step *Ru(acac)3 + *O → *Ru(CH3C(O)CHC(CH2)O)(acac)2 + *OH on the (10-15) facet of ruthenium, acac: acetylacetonate by optB88-vdW//rev-vdW-DF2 (remark: the same calculation in rev-vdW-DF2 missed its lab check) -> activation energy relative to the separately adsorbed reactants 1.44 eV
the reaction Mo(CH3)F4* + H* → MoF4* + CH4* on Mo(110) by r2SCAN+rVV10//rev-vdW-DF2 (remark: the same calculation in rev-vdW-DF2 missed its lab check; only an estimate, as no saddle converged) -> activation energy relative to the separately adsorbed reactants 1.19 eV